Calculations on Ta on C's site in 4H-SiC in P63mc (4H polytype, quasi-cubic (k) C site, charge +1, Ta relaxed off the site, no free-carrier scattering, averaged over directions) with PBEsol (partly with r2SCAN force constants) + T-matrix and Boltzmann transport (remark: the same calculation in r2SCAN missed its lab check on dopants that give free carriers; the defect's scattering is probably a little low; from a small supercell, whose images affect the defect strongly) yield a defect concentration at which κ_latt(300 K) is 10% below its defect-free value of 7.3e+17 per cm³ and a defect concentration at which κ_latt(300 K) is 50% below its defect-free value of 1.6e+19 per cm³.
With r2SCAN + T-matrix and Boltzmann transport, we obtain for hydrogen at an interstitial site in wurtzite beryllium oxide (defects of charge +1, no scattering by free electrons or holes, mean over crystal directions) (remark: this method missed its lab check on dopants that give free carriers; the defect's scattering is probably a little low; rough, as an atom is too loosely held to be harmonic) a defect concentration at which κ_latt(300 K) is 10% below its defect-free value of 6e+18 per cm³ and a defect concentration at which κ_latt(300 K) is 50% below its defect-free value of 8.4e+19 per cm³.
With PBEsol (partly with r2SCAN force constants) + T-matrix and Boltzmann transport, we obtain for Sb on Ge's site in diamond-cubic Ge in Fd-3m (charge +1, no free-carrier scattering) (remark: the same calculation in r2SCAN missed its lab check on dopants that give free carriers; the host's gap nearly or wholly closes in this functional) a defect concentration at which κ_latt(300 K) is 10% below its defect-free value of 4.9e+19 per cm³.
Calculations on a substitutional hydrogen impurity at the nitrogen site in β-silicon nitride (N site at Wyckoff 2c (3-fold axis), q = +2, without phonon–carrier scattering, orientational average) with PBEsol (partly with r2SCAN force constants) + T-matrix and Boltzmann transport (remark: the same calculation in r2SCAN missed its lab check on dopants that give free carriers; the defect's scattering is probably a little low; this method makes the pure crystal's conductivity far too high; a defect's relative effect may be much too large; rough, as a distortion around the defect is nearly unstable) yield a defect concentration at which κ_latt(300 K) is 10% below its defect-free value of 6.7e+18 per cm³ and a defect concentration at which κ_latt(300 K) is 50% below its defect-free value of 9.4e+19 per cm³.
Calculations on Ag on C's site in C in Fd-3m (neutral, 3 unpaired electrons) with PBEsol (partly with r2SCAN force constants) + T-matrix and Boltzmann transport (remark: the same calculation in r2SCAN missed its lab check; leaves out scattering by the defect's spin or reorientation; from a small supercell, whose images affect the defect strongly) yield a defect concentration at which κ_latt(300 K) is 10% below its defect-free value of 1.5e+18 per cm³ and a defect concentration at which κ_latt(300 K) is 50% below its defect-free value of 2.1e+19 per cm³.
Calculations on Zn on Zr's site in monoclinic ZrO2 in P21/c (charge -2, no free-carrier scattering, averaged over directions) with PBEsol (partly with r2SCAN force constants) + T-matrix and Boltzmann transport (remark: the same calculation in r2SCAN missed its lab check on dopants that give free carriers; the defect's scattering is probably a little low; the host's anharmonic force constants fit less well than usual) yield a defect concentration at which κ_latt(300 K) is 10% below its defect-free value of 3.4e+19 per cm³ and a defect concentration at which κ_latt(300 K) is 50% below its defect-free value of 6e+20 per cm³.
With r2SCAN + T-matrix and Boltzmann transport, we obtain for a substitutional silicon impurity at the indium site in zinc-blende indium arsenide (charge state +1, free-carrier scattering neglected) (remark: this method missed its lab check on dopants that give free carriers; the defect's scattering is probably a little low; the host's gap nearly or wholly closes in this functional) a defect concentration at which κ_latt(300 K) is 10% below its defect-free value of 2.1e+19 per cm³ and a defect concentration at which κ_latt(300 K) is 50% below its defect-free value of 3.4e+20 per cm³.
With PBEsol (partly with r2SCAN force constants) + T-matrix and Boltzmann transport, we obtain for a substitutional arsenic impurity at the nitrogen site in wurtzite aluminum nitride in P6₃mc (defect charge q = 0, orientation-averaged) (remark: the same calculation in r2SCAN missed its lab check) a defect concentration at which κ_latt(300 K) is 10% below its defect-free value of 2.7e+18 per cm³ and a defect concentration at which κ_latt(300 K) is 50% below its defect-free value of 5.1e+19 per cm³.
Calculations on a substitutional antimony impurity at the gallium site in wurtzite gallium nitride (defects of charge +2, no scattering by free electrons or holes, mean over crystal directions) with r2SCAN + T-matrix and Boltzmann transport (remark: this method missed its lab check on dopants that give free carriers; the defect's scattering is probably a little low) yield a defect concentration at which κ_latt(300 K) is 10% below its defect-free value of 1.4e+19 per cm³ and a defect concentration at which κ_latt(300 K) is 50% below its defect-free value of 2e+20 per cm³.
Calculations on C on O's site in alpha-Al2O3 in R-3c (charge -2, no free-carrier scattering, averaged over directions) with PBEsol (partly with r2SCAN force constants) + T-matrix and Boltzmann transport (remark: the same calculation in r2SCAN missed its lab check on dopants that give free carriers; the defect's scattering is probably a little low; the change in the bonds probably reaches beyond the atoms calculated) yield a defect concentration at which κ_latt(300 K) is 10% below its defect-free value of 6.7e+19 per cm³.
Calculations on O on P's site in zinc-blende BP in F-43m (charge +1, no free-carrier scattering) with r2SCAN + T-matrix and Boltzmann transport (remark: this method missed its lab check on dopants that give free carriers) yield a defect concentration at which κ_latt(300 K) is 10% below its defect-free value of 6e+18 per cm³ and a defect concentration at which κ_latt(300 K) is 50% below its defect-free value of 7.6e+19 per cm³.
Calculations on sodium at an interstitial site in c-silicon (charge state +1, free-carrier scattering neglected) with HSE06 (partly with r2SCAN force constants) + T-matrix and Boltzmann transport (remark: the same calculation in r2SCAN missed its lab check on dopants that give free carriers) yield a defect concentration at which κ_latt(300 K) is 10% below its defect-free value of 1.8e+19 per cm³ and a defect concentration at which κ_latt(300 K) is 50% below its defect-free value of 3.4e+20 per cm³.
With HSE06 (partly with r2SCAN force constants) + T-matrix and Boltzmann transport, we obtain for a substitutional germanium impurity at the gallium site in zinc-blende gallium phosphide (charge state +1, free-carrier scattering neglected) (remark: the same calculation in r2SCAN missed its lab check on dopants that give free carriers; the defect's scattering is probably a little low) a defect concentration at which κ_latt(300 K) is 10% below its defect-free value of 1.3e+20 per cm³.
With r2SCAN + T-matrix and Boltzmann transport, we obtain for a substitutional fluorine impurity at the oxygen site in indium gallium zinc oxide in R3m (direction-averaged, ordered crystal model, O site in a 1 Ga/3 Zn coordination shell, defect charge q = +1, phonon-electron scattering omitted) (remark: this method missed its lab check on dopants that give free carriers; the defect's scattering is probably a little low; the real, disordered material conducts heat much less well) a defect concentration at which κ_latt(300 K) is 10% below its defect-free value of 6.8e+19 per cm³.
With HSE06 (partly with r2SCAN force constants) + T-matrix and Boltzmann transport, we obtain for a substitutional nitrogen impurity at the oxygen site in B4 zinc oxide (defects of charge -1, no scattering by free electrons or holes, mean over crystal directions) (remark: the same calculation in r2SCAN missed its lab check on dopants that give free carriers; the defect's scattering is probably a little low) a defect concentration at which κ_latt(300 K) is 10% below its defect-free value of 1.9e+20 per cm³.
Calculations on the tin monovacancy (V_Sn) in rutile tin dioxide in P4₂/mnm (defects of charge -4, no scattering by free electrons or holes, mean over crystal directions) with HSE06 (partly with r2SCAN force constants) + T-matrix and Boltzmann transport (remark: the same calculation in r2SCAN missed its lab check on dopants that give free carriers; the defect's scattering is probably a little low; the change in the bonds probably reaches beyond the atoms calculated; a lower structure may have been missed; this charge state may not be the stable one) yield a defect concentration at which κ_latt(300 K) is 10% below its defect-free value of 8.5e+18 per cm³ and a defect concentration at which κ_latt(300 K) is 50% below its defect-free value of 1.1e+20 per cm³.